Compound & Space group & Functional & Result \\
\hline
PbIr2S6 & P-31m & HSE & ΔH_f -0.2 eV per atom \\
Pt2ZnGa2 & P-3m1 & r²SCAN & wavenumber of the lowest-lying optical phonon at the Brillouin zone centre (negative if imaginary) 82.56 1/cm \\
CdMg3Se4 & I-42m & r²SCAN & isotropic shear modulus μ (Hill approximation) 17.19 GPa; VRH-averaged elastic modulus E 46.34 GPa; elastic constant C11 63.70 GPa; elastic constant C12 44.25 GPa; elastic constant C13 44.16 GPa \\
Ge3S2Te4 & P3m1 & vdW-DF3-opt2 & atomic volume 25 A^3/atom \\